Calculations on ZrPtSi in Pnma with r2SCAN+rVV10 yield a calculated band gap of 0.00 eV.